Calculated properties

r²SCAN+SOC run on Cu2NiSe2 (Ibam, #72) finished: orbital magnetic moment of copper with spins along the b axis = 0.004 Bohr magnetons, orbital magnetic moment of nickel with spins along the b axis = 0.053 Bohr magnetons, orbital moment of Cu for c-axis magnetisation = 0.002 Bohr magnetons, orbital moment of Ni for c-axis magnetisation = 0.039 Bohr magnetons
r2SCAN run on ScRhIr2B (P4/mmm, #123) finished: imaginary part of the interband dielectric function at 3 eV = 24, imaginary part of the interband dielectric function at 5 eV = 12
HSE06 run on KNpH2Br8 (P-1) finished: calculated bandgap energy = 1.94 eV
r2SCAN run on TiRh2Cd (P4/mmm, #123) finished: mean Bader basin volume V_Bader of Ti = 9.0 Å³, mean Bader basin volume V_Bader of Rh = 18.5 Å³, mean Bader basin volume V_Bader of Cd = 15.8 Å³
r²SCAN+rVV10 run on C10H7Br3N2O (P-1, #2) finished: formation energy per atom = -0.01 eV atom⁻¹
r2SCAN run on PdCuAu2 (P4/mmm, #123) finished: electronic density of states N(E_F) with SO coupling = 0.28 per eV per atom
r²SCAN+rVV10 run on BaRuInP (P4/nmm, #129) finished: mean net atomic charge of Ba from Bader analysis = 1.23 e, mean net atomic charge of Ru from Bader analysis = -0.15 e, mean net atomic charge of In from Bader analysis = -0.40 e, mean net atomic charge of P from Bader analysis = -0.68 e
r2SCAN run on Ca3Ag2Au4 (C2/m, #12) finished: spectral width of the hyperbolic regime = 0.00 eV, absorptive part ε_2 of the interband dielectric function averaged from 800 to 2500 nm = 18
r2SCAN run on Ti5InSb2 (I4/mcm) finished: free-carrier plasma energy without interband screening = 2.09 eV, minimum unscreened plasma energy over polarizations = 1.32 eV, lowest plasmon frequency = 17.00 eV, solar absorptance of an opaque sample = 47 %, T_vis of a 10 nm film = 31 %, spectral width of the hyperbolic regime = 0.00 eV
r2SCAN run on La2Ir3AgSb4 (P-4m2, #115) finished: color coordinate L* = 70, a* = -1, b* value = -1, C*_ab = 1
r2SCAN run on Ba3ZnPtO6 (R-3c, #167) finished: magnitude of C_Q(Zn) = 12.0 MHz, max. NQR freq. (Zn) = 3.59 MHz, EFG V_zz (O) = 10.4 ×10²¹ V/m², O quadrupolar asymmetry parameter η_Q = 0.46, magnitude of C_Q(O) = 6.44 MHz, max. NQR freq. (O) = 1.86 MHz
r2SCAN run on Li2PtGa (F-43m) finished: reflectivity at 450 nm = 62 %, reflectivity at 550 nm = 76 %, reflectivity at 633 nm = 85 %, reflectivity at 650 nm = 87 %
r2SCAN run on Ca3AgO4 (Cmmm, #65) finished: d_NN(Ag–O) = 2.22 Å, d_NN(Ca–O) = 2.30 Å
r2SCAN run on La3VN5 (I4/mcm, #140) finished: d_NN(V–N) = 1.79 Å, d_NN(La–N) = 2.48 Å
r2SCAN run on TaVGaC (P-6m2) finished: Drude plasma frequency = 3.24 eV, Fermi-surface rms average of v_F = 3.89 ×10⁵ m/s, ρ_0 × λ = 21.1 ×10⁻¹⁶ Ω m², smallest intraband plasma frequency = 1.69 eV, ω_p,max = 3.78 eV, electrical resistivity times electron mean free path (ρ·λ) for transport along the best axis = 15.9 ×10⁻¹⁶ Ω m²
r2SCAN run on Ca2ZnIn5 (I4/mmm, #139) finished: color coordinate L* = 93, a* = -1, b* value = 1, C*_ab = 1
r2SCAN run on VFe2Ru (F-43m, #216) finished: C11 = 308 GPa, C12 = 141 GPa, C44 = 110 GPa
r²SCAN+rVV10 run on C4H10BClN2O (P-1, #2) finished: EFG V_zz (B) = 1.60 ×10²¹ V/m², B quadrupolar asymmetry parameter η_Q = 0.82, magnitude of C_Q(B) = 1.57 MHz, max. NQR freq. (B) = 0.867 MHz, EFG V_zz (O) = -25.2 ×10²¹ V/m², O quadrupolar asymmetry parameter η_Q = 0.97
r2SCAN run on Cs2Tl3Pb (C2/c, #15) finished: Pb 6s orbital occupancy per atom = 1.7, E_F-referenced center of mass of the occupied Pb 6s partial DOS = -8.03 eV, Pb 6p orbital occupancy per atom = 2.6, E_F-referenced center of mass of the occupied Pb 6p partial DOS = -1.78 eV
r²SCAN shifted to the HSE06 gap run on MgScON (P4/mmm, #123) finished: n(0) = 2.34, high-frequency relative permittivity = 5.49, RI at 589 nm = 2.78, optical anisotropy Δn in the long-wavelength limit = 0.389, optical anisotropy Δn (589 nm) = 0.926, lowest photon energy with direct absorption coefficient α_dir ≥ 1 μm⁻¹ = 2.01 eV
r²SCAN+rVV10 run on MgGa2Cl8 (C2/c, #15) finished: electron DOS effective mass = 0.57 m₀, CB effective density of states at room temperature = 1.1e+19 per cm³, ΔE to next CB = 0.56 eV, hole eff. mass = 6.4 m₀, valence band DOS mass = 8.7 m₀, VB effective density of states at room temperature = 6.4e+20 per cm³
r2SCAN run on Hf3AgN (Cmcm, #63) finished: DOS at the Fermi level = 0.60 per eV per atom
r2SCAN run on MgZrNiIr (F-43m, #216) finished: imaginary part of the interband dielectric function at 3 eV = 15, imaginary part of the interband dielectric function at 5 eV = 11
r2SCAN run on VCoRh (Cm, #8) finished: net magnetization = 0.19 T, Fermi-level spin polarization = -38 %
r2SCAN run on NaCuZrTeSe2 (Cmcm) finished: mean net atomic charge of Na from Bader analysis = 0.87 e, mean net atomic charge of Cu from Bader analysis = 0.21 e, mean net atomic charge of Zr from Bader analysis = 1.96 e, mean net atomic charge of Te from Bader analysis = -0.87 e, mean net atomic charge of Se from Bader analysis = -1.08 e
r2SCAN run on Ba2AgZn5 (Cmcm, #63) finished: imaginary part of the interband dielectric function at 0.5 eV = 109, imaginary part of the interband dielectric function at 0.75 eV = 71, imaginary part of the interband dielectric function at 1 eV = 47, imaginary part of the interband dielectric function at 1.25 eV = 36, imaginary part of the interband dielectric function at 1.5 eV = 24, imaginary part of the interband dielectric function at 2 eV = 14
r²SCAN+rVV10 run on Rb2TlInCl6 (P2_1/c, #14) finished: B/G = 3.17, longitudinal sound velocity v_L = 2.77 km s⁻¹, shear-wave speed c_s = 1.30 km s⁻¹, average elastic wave velocity v_m = 1.47 km s⁻¹, T_D = 139 K, theoretical minimum κ_L = 0.30 W/mK
r²SCAN+rVV10 run on Fr2(OH)Cl (P2_1/m, #11) finished: d_NN(O–H) = 0.97 Å, d_NN(Fr–O) = 2.89 Å, d_NN(H–Cl) = 3.17 Å
r²SCAN+U run on CdUMoO6 (P4_2nm, #102) finished: calculated bandgap energy = 0.64 eV
r2SCAN run on ZrTiC (Pmmn, #59) finished: bulk modulus B = 136 GPa
r2SCAN run on 6H-Ba3NdRu2O9 finished: electron band mass = 1.80 m₀
r2SCAN run on NaEuPS4 (P21/m) finished: first-order pressure coefficient of the electronic gap = -68.3 meV/GPa, calculated bandgap volume deformation potential α_V = 1.24 eV, calculated dE_g^dir/d ln V = 1.09 eV, log-log slope of magnetic moment versus volume = 0.00, hydrostatic bulk modulus = 18.1 GPa